According to r2SCAN+rVV10, YAuS2 (space group R-3m) has a ρ_calc of 7.01 g/cm3, an energy above the convex hull of competing phases of 285 meV per atom and an E_coh of 4.83 eV/atom. At the HSE level, Rb2LiAlF6 (space group Fm-3m) shows a calculated band gap Eg of 9.9 eV. At the r2SCAN+U level, Cs2LiFeF6 (space group Fm-3m) shows a net magnetization of 0.0 μ_B/atom. According to r2SCAN+rVV10, Bi2Ge5As2Te11 (space group R3m) has an E_f of -0.1 eV/atom. At the G0W0 from HSE06 level, K3O(OH) (space group R3c) (start: HSE06) shows a lowest direct HSE06+G0W0 bandgap of 4.48 eV and a minimum direct gap minus fundamental gap (G0W0 on HSE06) of 0.00 eV. According to GGA-PBE, Li2SrAs2 (space group I4/mmm) has a volume of 21 A^3/atom. According to PBEsol+DMFT at 600 K with a fixed double counting, CuNi2O4 (space group Fd-3m) (double counting: fixed, kelvin: 600) has a magnetic-ion contribution to the states at the poorer edge of the DMFT gap (0 if there is no gap or a wide band sets it) of 0.0 %. According to r2SCAN+rVV10, barium gold bromide (BaAuBr) (space group Pnma) has a net magnetization of 0.0 μ_B/atom.